First-principles data

| Crystal | Case | Method | Remark | Result |
|---|---|---|---|---|
| MoOBr* → MoBr* + O* elementary reaction on Si-terminated Mo₃Si ((110) facet) with an O precoverage of 8.9 per nm² | surface cell area 1.35 nm² | harmonic transition-state theory on rev-vdW-DF2 | this method missed its lab check on clean surfaces' barriers; the surface itself rearranges; the layer has a lower arrangement that the search missed; the layer rearranges into a higher form than its reference, and a lower one may exist | log10 of the forward rate constant in s⁻¹ (200 °C) 5.2; log10 of the forward rate constant in s⁻¹ (300 °C) 6.6; log10 of the forward rate constant in s⁻¹ (400 °C) 7.5 |
| the reaction Ni(CH2CHCH2)(Cp)* + H* → Ni(Cp)* + CH3CHCH2* on Al-terminated NiAl(100) | - | harmonic transition-state theory on r2SCAN+rVV10//rev-vdW-DF2 | the same calculation in rev-vdW-DF2 missed its lab check on barriers; no saddle was found on the path | log10 of the forward rate constant in s⁻¹ (200 °C, per site at unit coverages) 3.3; log10 of the forward rate constant in s⁻¹ (300 °C, per site at unit coverages) 5.0; log10 of the forward rate constant in s⁻¹ (400 °C, per site at unit coverages) 6.3; log10 of the backward rate constant in s⁻¹ (300 °C, per site at unit coverages) -2.7 |
| reaction Ir(MeCp)(chd)* + H* → Ir(chd)* + MeCpH* on Ir(211) precovered with 5.5 H per nm² | 1.82 nm² cell, MeCpH: 1-methylcyclopentadiene, chd: 1,3-cyclohexadiene | harmonic transition-state theory on rev-vdW-DF2 | this method missed its lab check on clean surfaces' barriers; an adsorbate's ring lies on the surface, and has nearly left its metal; the barrier may be too low, as DFT didn't follow the whole path; a lower path may have been missed; may be too fast, as any rise to the separated fragments isn't counted | log10 of the forward rate constant in s⁻¹ (200 °C, per site at unit coverages) 6.4; log10 of the forward rate constant in s⁻¹ (300 °C, per site at unit coverages) 7.7; log10 of the forward rate constant in s⁻¹ (400 °C, per site at unit coverages) 8.5 |
| iodine loss from adsorbed SiClI₃ (SiClI₃* → SiClI₂* + I*) on the Mo/Si-terminated (110) slab of tetragonal MoSi₂ | - | harmonic transition-state theory on r2SCAN+rVV10//rev-vdW-DF2 | the same calculation in rev-vdW-DF2 missed its lab check on barriers; the barrier may be too low, as DFT didn't follow the whole path | log10 of the forward rate constant in s⁻¹ (200 °C) 9.1; log10 of the forward rate constant in s⁻¹ (300 °C) 9.7; log10 of the forward rate constant in s⁻¹ (400 °C) 10.1; log10 of the backward rate constant in s⁻¹ (300 °C, per site at unit coverages) 1.9; log10 of the reaction probability per collision from the gas (300 °C) 0.0 |
| reaction Ni(iPr-amd)2* → Ni(CH3CH(CH3)NC(CH2)NCH(CH3)CH3)(iPr-amd)* + H* on Ni/Si-terminated NiSi(111) precovered with 3.9 CH3 per nm² | 1.54 nm² cell, iPr-amd: N,N'-diisopropylacetamidinate | harmonic transition-state theory on r2SCAN+rVV10//rev-vdW-DF2 | the same calculation in rev-vdW-DF2 missed its lab check on clean surfaces' barriers; an adsorbed state may be short-lived; the surface itself rearranges; the layer rearranges into a higher form than its reference, and a lower one may exist; may be too fast, as any rise to the separated fragments isn't counted | log10 of the forward rate constant in s⁻¹ (200 °C) -4.5; log10 of the forward rate constant in s⁻¹ (300 °C) -2.4; log10 of the forward rate constant in s⁻¹ (400 °C) -0.9 |
| reaction Ni(PF₃)₂* → Ni(PF₃)* + PF₃* on Ni-terminated δ-Ni₂Si(100) (axes b < a < c) | - | harmonic transition-state theory on optB88-vdW//rev-vdW-DF2 | the same calculation in rev-vdW-DF2 missed its lab check on barriers; no saddle, as the path falls straight to the products | log10 of the forward rate constant in s⁻¹ (200 °C) 13.0; log10 of the forward rate constant in s⁻¹ (300 °C) 12.9; log10 of the forward rate constant in s⁻¹ (400 °C) 12.8; log10 of the backward rate constant in s⁻¹ (300 °C, per site at unit coverages) 4.2 |
| reaction Ir(acac)(CO)* → Ir(acac)* + CO* on Si-terminated IrSi(011) (axes b < a < c) | acac: acetylacetonate | harmonic transition-state theory on optB88-vdW//rev-vdW-DF2 | the same calculation in rev-vdW-DF2 missed its lab check on barriers | log10 of the forward rate constant in s⁻¹ (200 °C) -3.0; log10 of the forward rate constant in s⁻¹ (300 °C) -0.3; log10 of the forward rate constant in s⁻¹ (400 °C) 1.6 |
| the reaction CCCHCC* → CCCCC* + H* on Al/Co-terminated CoAl(110) precovered with 3.3 I per nm² | 0.91 nm² cell | harmonic transition-state theory on RPBE//rev-vdW-DF2 | - | log10 of the forward rate constant in s⁻¹ (200 °C) -9.0; log10 of the forward rate constant in s⁻¹ (300 °C) -5.0; log10 of the forward rate constant in s⁻¹ (400 °C) -2.2; log10 of the backward rate constant in s⁻¹ (300 °C, per site at unit coverages) 0.3 |
| the reaction Hf(cyclo[CCHCHCHCH])CpCl2* → HfCpCl2* + cyclo[CCHCHCHCH]* on Si-terminated HfSi(210) (axes b < c < a) | - | harmonic transition-state theory on optB88-vdW//rev-vdW-DF2 | the same calculation in rev-vdW-DF2 missed its lab check on barriers; an adsorbate's ring lies on the surface, and has nearly left its metal; no saddle was found on the path | log10 of the forward rate constant in s⁻¹ (200 °C) 7.9; log10 of the forward rate constant in s⁻¹ (300 °C) 9.0; log10 of the forward rate constant in s⁻¹ (400 °C) 9.7 |
| surface reaction SiH₂I₂* → SiHI₂* + H* on the (110) face of CsCl-type RuSi with mixed Ru–Si termination and 6.2 preadsorbed CO per nm² | surface cell area 0.97 nm² | harmonic transition-state theory on optB88-vdW//rev-vdW-DF2 | the same calculation in rev-vdW-DF2 missed its lab check on clean surfaces' barriers; it may split as it lands | log10 of the forward rate constant in s⁻¹ (200 °C) 7.5; log10 of the forward rate constant in s⁻¹ (300 °C) 8.4; log10 of the forward rate constant in s⁻¹ (400 °C) 9.1 |
| Ni(CH₂CHCH₂)₂* → Ni(CH₂CHCH₂)(CH₂CCH₂)* + H* on Si-terminated NiSi₂(111) with 15.6 Si/nm² preadsorbed | surface cell area 1.15 nm² | harmonic transition-state theory on optB88-vdW//rev-vdW-DF2 | the same calculation in rev-vdW-DF2 missed its lab check on clean surfaces' barriers; the barrier may be too low, as DFT didn't follow the whole path; may be too fast, as any rise to the separated fragments isn't counted | log10 of the forward rate constant in s⁻¹ (200 °C) -4.8; log10 of the forward rate constant in s⁻¹ (300 °C) -1.4; log10 of the forward rate constant in s⁻¹ (400 °C) 1.0; log10 of the reaction probability per collision from the gas (300 °C) -1.8 |
| the reaction Hf(CH3O)(MeCp)2(CH3)(NH3)* → Hf(CH3O)(MeCp)2(NH3)* + CH3* on Hf/N-terminated HfN(100) | - | harmonic transition-state theory on RPBE//rev-vdW-DF2 | - | log10 of the forward rate constant in s⁻¹ (200 °C) -0.9; log10 of the forward rate constant in s⁻¹ (300 °C) 1.5; log10 of the forward rate constant in s⁻¹ (400 °C) 3.2; log10 of the backward rate constant in s⁻¹ (300 °C, per site at unit coverages) -1.5 |
| the reaction CH3CH2I* → CH3CHI* + H* on Mo(110) precovered with 10.7 F per nm² | 1.12 nm² cell | harmonic transition-state theory on rev-vdW-DF2 | this method missed its lab check on clean surfaces' barriers; the layer has a lower arrangement that the search missed; the layer rearranges into a higher form than its reference, and a lower one may exist | log10 of the forward rate constant in s⁻¹ (200 °C) 0.5; log10 of the forward rate constant in s⁻¹ (300 °C) 2.5; log10 of the forward rate constant in s⁻¹ (400 °C) 3.9 |
| H₂O* → OH* + H* on Rh(111) precovered with 1.3 hfac nm⁻² | 1.57 nm² cell, hfac: hexafluoroacetylacetonate | harmonic transition-state theory on RPBE//rev-vdW-DF2 | - | log10 of the forward rate constant in s⁻¹ (200 °C) 0.3; log10 of the forward rate constant in s⁻¹ (300 °C) 2.6; log10 of the forward rate constant in s⁻¹ (400 °C) 4.2; log10 of the backward rate constant in s⁻¹ (300 °C, per site at unit coverages) 6.6 |
| MeC(NMe)2* + H₂O* → MeC(NMe)(NHMe)* + OH* on Co(0001) | HMe-amd: N,N'-dimethylacetamidine, Me-amd: N,N'-dimethylacetamidinate | harmonic transition-state theory on rev-vdW-DF2 | this method missed its lab check on barriers | log10 of the forward rate constant in s⁻¹ (200 °C, per site at unit coverages) 9.4; log10 of the forward rate constant in s⁻¹ (300 °C, per site at unit coverages) 9.6; log10 of the forward rate constant in s⁻¹ (400 °C, per site at unit coverages) 9.8; log10 of the backward rate constant in s⁻¹ (300 °C, per site at unit coverages) 9.8 |
| the reaction Zr(CH3)Cl3* + H* → ZrCl3* + CH4* on Al-terminated D023-ZrAl3(110) | - | harmonic transition-state theory on optB88-vdW//rev-vdW-DF2 | the same calculation in rev-vdW-DF2 missed its lab check on barriers | log10 of the forward rate constant in s⁻¹ (200 °C, per site at unit coverages) 2.9; log10 of the forward rate constant in s⁻¹ (300 °C, per site at unit coverages) 4.8; log10 of the forward rate constant in s⁻¹ (400 °C, per site at unit coverages) 6.1; log10 of the backward rate constant in s⁻¹ (300 °C, per site at unit coverages) 5.2 |
| reaction Ti(CH3)2Cp2* + H* → Ti(CH3)2(Cp)* + CpH* on N/Ti-terminated TiN(100) | - | harmonic transition-state theory on rev-vdW-DF2 | this method missed its lab check on barriers; only an estimate, as no saddle converged | log10 of the forward rate constant in s⁻¹ (200 °C, per site at unit coverages) -5.4; log10 of the forward rate constant in s⁻¹ (300 °C, per site at unit coverages) -2.3; log10 of the forward rate constant in s⁻¹ (400 °C, per site at unit coverages) 0.0; log10 of the backward rate constant in s⁻¹ (300 °C, per site at unit coverages) -9.3 |
| the reaction Ru(acac)2(CO)2* → Ru(acac)2(CO)* + CO* on Al-terminated RuAl(100) precovered with 2.5 CH3 per nm² | 1.61 nm² cell, acac: acetylacetonate | harmonic transition-state theory on optB88-vdW//rev-vdW-DF2 | the same calculation in rev-vdW-DF2 missed its lab check on clean surfaces' barriers; may be too fast, as any rise to the separated fragments isn't counted | log10 of the forward rate constant in s⁻¹ (200 °C) 4.0; log10 of the forward rate constant in s⁻¹ (300 °C) 5.5; log10 of the forward rate constant in s⁻¹ (400 °C) 6.6 |
| surface reaction CH₂CHCHC_ads → CHCHCHC_ads + H_ads on C54-type TiSi₂(131) terminated by both Si and Ti atoms (axis convention a < b < c) | - | harmonic transition-state theory on r2SCAN+rVV10//rev-vdW-DF2 | the same calculation in rev-vdW-DF2 missed its lab check on barriers; the barrier may be far too high, as the path may not begin at the reactant's lowest pose | log10 of the forward rate constant in s⁻¹ (200 °C) 2.4; log10 of the forward rate constant in s⁻¹ (300 °C) 4.2; log10 of the forward rate constant in s⁻¹ (400 °C) 5.5; log10 of the backward rate constant in s⁻¹ (300 °C, per site at unit coverages) 2.9 |
| reaction SiH3CH3* → SiH2CH3* + H* on Si-terminated PtSi(011) (axes b < a < c) precovered with 3.8 CH3 per nm² | surface cell area 1.58 nm² | harmonic transition-state theory on RPBE//rev-vdW-DF2 | the reactant is unbound in this method, so this means little | log10 of the forward rate constant in s⁻¹ (200 °C) 3.9; log10 of the forward rate constant in s⁻¹ (300 °C) 5.2; log10 of the forward rate constant in s⁻¹ (400 °C) 6.2 |
| CH₃N(ads) → CH₂N(ads) + H(ads) on Al-terminated Ni₂Al₃(10-11) | - | harmonic transition-state theory on r2SCAN+rVV10//rev-vdW-DF2 | the same calculation in rev-vdW-DF2 missed its lab check on barriers | log10 of the forward rate constant in s⁻¹ (200 °C) 4.4; log10 of the forward rate constant in s⁻¹ (300 °C) 5.9; log10 of the forward rate constant in s⁻¹ (400 °C) 6.9; log10 of the backward rate constant in s⁻¹ (300 °C, per site at unit coverages) 4.7 |
| the reaction Co(EtCp)2* → Co(cyclo[C(CHCH3)CHCHCHCH])(EtCp)* + H* on Si-terminated CoSi2(111) precovered with 2.0 (EtCp) per nm² | 1.49 nm² cell | harmonic transition-state theory on r2SCAN+rVV10//rev-vdW-DF2 | the same calculation in rev-vdW-DF2 missed its lab check on clean surfaces' barriers; the layer rearranges into a higher form than its reference, and a lower one may exist; the search may have missed a lower arrangement of the layer; may be too fast, as any rise to the separated fragments isn't counted | log10 of the forward rate constant in s⁻¹ (200 °C) -3.0; log10 of the forward rate constant in s⁻¹ (300 °C) -0.3; log10 of the forward rate constant in s⁻¹ (400 °C) 1.6; log10 of the reaction probability per collision from the gas (300 °C, if the layer doesn't block it) -11.2 |
| reaction Ru(Me-amd)2(CO)2* → Ru(Me-amd)(CO)2* + Me-amd* on Ru(10-15) precovered with 10.6 B per nm² | 1.69 nm² cell, Me-amd: N,N'-dimethylacetamidinate | harmonic transition-state theory on optB88-vdW//rev-vdW-DF2 | the same calculation in rev-vdW-DF2 missed its lab check on clean surfaces' barriers; the surface itself rearranges; a bond is so stretched that an adsorbate may be little more than its pieces; the search may have missed a lower arrangement of the layer; only an estimate, as no saddle converged; may be too fast, as any rise to the separated fragments isn't counted | log10 of the forward rate constant in s⁻¹ (200 °C) 10.0; log10 of the forward rate constant in s⁻¹ (300 °C) 10.4; log10 of the forward rate constant in s⁻¹ (400 °C) 10.7 |
| the reaction Al(C2H5)3* → Al(C2H5)2* + C2H5* on Al/Rh-terminated RhAl(110) precovered with 9.9 F per nm² | 1.01 nm² cell | harmonic transition-state theory on r2SCAN+rVV10//rev-vdW-DF2 | the same calculation in rev-vdW-DF2 missed its lab check on clean surfaces' barriers; the surface itself rearranges; the layer rearranges into a lower form than its reference; it may split as it lands; the layer has a lower arrangement that the search missed; counts from the reactant's rearranged layer; the top may be too high, as its layer is in a higher form than the reactant's; the search may have missed a lower arrangement of the layer; may include a further rebuilding of the surface; may be too fast, as any rise to the separated fragments isn't counted | log10 of the forward rate constant in s⁻¹ (200 °C) 10.6; log10 of the forward rate constant in s⁻¹ (300 °C) 10.9; log10 of the forward rate constant in s⁻¹ (400 °C) 11.1 |
| splitting of surface-bound AlH(CH₃)₂ into adsorbed Al(CH₃)₂ and one hydrogen adatom on the aluminum-terminated (110) face of Al₃Ta precovered with 7.2 bromine atoms per square nanometer | surface cell area 1.4 nm² | harmonic transition-state theory on RPBE//rev-vdW-DF2 | the surface itself rearranges; the layer rearranges into a lower form than its reference; the layer has a lower arrangement that the search missed; the barrier may be too high, as the path starts above the reactants' lowest state; the saddle has no imaginary mode on a rigid slab; counts from the reactant's rearranged layer; the top may be too high, as its layer is in a higher form than the reactant's; may include a further rebuilding of the surface | log10 of the forward rate constant in s⁻¹ (200 °C) -4.0; log10 of the forward rate constant in s⁻¹ (300 °C) -1.2; log10 of the forward rate constant in s⁻¹ (400 °C) 0.7 |
| the reaction Ta(CH3O)5(NH2)* → Ta(CH3O)5* + NH2* on N-terminated ε-TaN(10-11) | - | harmonic transition-state theory on rev-vdW-DF2 | this method missed its lab check on barriers | log10 of the forward rate constant in s⁻¹ (200 °C) 9.8; log10 of the forward rate constant in s⁻¹ (300 °C) 10.4; log10 of the forward rate constant in s⁻¹ (400 °C) 10.8; log10 of the backward rate constant in s⁻¹ (300 °C, per site at unit coverages) -9.6 |
| reaction Al(acac)Cl2* → AlCl2* + acac* on Al/Cu-terminated θ-CuAl2(101) | acac: acetylacetonate | harmonic transition-state theory on RPBE//rev-vdW-DF2 | DFT didn't follow the whole path; the reactant is unbound in this method, so this means little | log10 of the forward rate constant in s⁻¹ (200 °C) 13.0; log10 of the forward rate constant in s⁻¹ (300 °C) 13.1; log10 of the forward rate constant in s⁻¹ (400 °C) 13.1 |
| the reaction SiHCl3* → SiHCl2* + Cl* on Co/Si-terminated CoSi(100) precovered with 13.7 Si per nm² | 1.17 nm² cell | harmonic transition-state theory on RPBE//rev-vdW-DF2 | the saddle is mainly another motion than the bond's breaking; the reactant is unbound in this method, so this means little | log10 of the forward rate constant in s⁻¹ (200 °C) 2.5; log10 of the forward rate constant in s⁻¹ (300 °C) 4.2; log10 of the forward rate constant in s⁻¹ (400 °C) 5.4 |
| Mo(NH₃)Br₃(ad) → Mo(HBr)(NH₂)Br₂(ad) step on the Mo/N termination of β-Mo₂N(001) | - | harmonic transition-state theory on r2SCAN+rVV10//rev-vdW-DF2 | the same calculation in rev-vdW-DF2 missed its lab check on barriers; may include the slab's own magnetism; the barrier may be too low, as DFT didn't follow the whole path; the barrier may be far too high, as the path may not begin at the reactant's lowest pose | log10 of the forward rate constant in s⁻¹ (200 °C) -9.9; log10 of the forward rate constant in s⁻¹ (300 °C) -5.9; log10 of the forward rate constant in s⁻¹ (400 °C) -3.0 |
| the reaction cyclo[C(CH3)(NCH3)N(CH3)SiH]* → SiHC(CH3)(NCH3)2* on Ni(111) | - | harmonic transition-state theory on RPBE//rev-vdW-DF2 | only an estimate, as no saddle converged; further bonds break past the saddle | log10 of the forward rate constant in s⁻¹ (200 °C) -5.4; log10 of the forward rate constant in s⁻¹ (300 °C) -2.3; log10 of the forward rate constant in s⁻¹ (400 °C) 0.0; log10 of the backward rate constant in s⁻¹ (300 °C) 5.8 |
| reaction Al(N(CH3)2)2(iPr-amd)* → Al(N(CH3)2)(iPr-amd)* + N(CH3)2* on Al/Cu-terminated η2-CuAl(001) (axes b < c < a) | iPr-amd: N,N'-diisopropylacetamidinate | harmonic transition-state theory on rev-vdW-DF2 | this method missed its lab check on barriers | log10 of the forward rate constant in s⁻¹ (200 °C) 8.6; log10 of the forward rate constant in s⁻¹ (300 °C) 9.4; log10 of the forward rate constant in s⁻¹ (400 °C) 9.9; log10 of the backward rate constant in s⁻¹ (300 °C, per site at unit coverages) 7.7; log10 of the reaction probability per collision from the gas (300 °C) 0.0 |
| SiFN(CH₃)₂(ads) → N(CH₃)₂(ads) + SiF(ads) on Mo₅Si₃(110) with Si termination | - | harmonic transition-state theory on rev-vdW-DF2 | this method missed its lab check on barriers | log10 of the forward rate constant in s⁻¹ (200 °C) 1.5; log10 of the forward rate constant in s⁻¹ (300 °C) 3.3; log10 of the forward rate constant in s⁻¹ (400 °C) 4.5; log10 of the backward rate constant in s⁻¹ (300 °C, per site at unit coverages) 2.3 |